At the GGA-PBE level, the (100) surface of MoPt [Pmma] (6.7 Å film) shows a work function of 5.14 eV.

At the GGA-PBEsol level, ilmenite-type ZnGeO3 [R-3] shows a calculated widest gap near the Fermi level of 2.368 eV and a calculated gap between filled and empty levels of 2.368 eV.

At the MACE-MPA-0 (machine-learned potential) level, a W5Mo2(100) slab [Fmmm, no. 69] (4.7 Å thick layer) shows a surface energy of 3.88 J/m².

According to HSE03, a B2PSb(11-20) slab [P3m1, no. 156] (8.7 Å thick layer) has a calculated band gap of 0.77 eV.

At the MACE-MPA-0 (machine-learned potential) level, a W2MoSi6(100) slab [C2/m, no. 12] (3.9 Å thick layer) shows a surface energy of 2.08 J/m².

At the GGA-PBE level, ordered Al0.75Ga0.25P [P-43m, no. 215] shows a calculated widest gap near the Fermi level of 1.665 eV and a calculated gap between filled and empty levels of 1.665 eV.

At the PET-MAD-S 1.6 (machine-learned potential) level, a neutral In antisite on the Sb site in ordered In0.5Al0.5As0.5Sb0.5 [R3m, no. 160] (28-atom simulation cell, with respect to the elemental phases) shows a formation energy of 1.41 eV.

At the HSE06@PBE level, a neutral Hf antisite on the Pt site in a sheet of HfZrPtS6 (periodic cell with 36 atoms) shows a calculated widest gap near the Fermi level of 2.022 eV and a calculated gap between filled and empty levels of 2.022 eV.